DFT results

At the PBE+D3(BJ) level, Hf2ZrS6 (space group C2/m) shows a harmonic average of the effective mass of holes over crystal directions of 0.644 m₀. At the PBE+D3(BJ) level, NbWS2Te2 (space group P-6m2) shows a lattice parameter a of 3.383 Å and a c of 12.70 Å. According to DFT (LDA), a (11-20) film of Zr (about 8 Å thick, with Hf for the outermost Zr) has a calculated band-gap energy of 0.0 eV. According to DFT (LDA), Fe<sub>4</sub>C (space group Pm-3m) has a largest atomic spin magnetic moment of 2.686 μB. At the PBE+D3 level, the Al<sub>2</sub>PAs(11-20) surface (space group R3m) (7.9-Å-thick slab) shows an E<sub>vac</sub> − E<sub>CBM</sub> of 4.2 eV. At the DFT-PBE level, the (100) surface of HfO2 (space group P42/nmc) (8.9 Å film) shows an E<sub>vac</sub> − E<sub>CBM</sub> of 1.8 eV. Experimentally, HfO2 (phase not stated) has an electron affinity of 2.7 eV. At the DFT (r2SCAN) level, As substituting for Se (site 2 of 2) in Cd3S2Se (space group P3m1) (25% As) (remark: doubtful: the moment doesn't fit the electron count, so bands are partly filled on this k-mesh) shows a net spin magnetization integrated over the cell of 0.557 μB and a largest atomic spin magnetic moment of 0.236 μB. According to DFT-PBEsol, a (001) film of TiGeSi (about 9 Å thick (on the ordered crystal's own axes), with C for the outermost Ge) has a mean distance to the closest neighbouring atom of 2.060 Å, an out-of-plane distance between the outermost atoms of 7.480 Å and a distance from a substituent to the closest unsubstituted atom of the slab of 1.855 Å.